Computed values

Fe$_{3}$Co$_{6}$Ni$_{2}$Pd$_{4}$ (Cm)
functional: MACE-MPA-0 (machine-learned potential)
remark: doubtful
excess enthalpy over a mechanical mixture of R3m FeCo$_{2}$Ni$_{2}$ and R3m FeCo$_{2}$Pd$_{2}$: 11.88 meV per atom

Fe3Co6NiPd5 (Cm)
functional: DFT-r2SCAN
remark: doubtful: it includes the strain energy of another functional's geometry
excess enthalpy over a mechanical mixture of R3m FeCo$_{2}$Ni$_{2}$ and R3m FeCo$_{2}$Pd$_{2}$: 15.85 meV per atom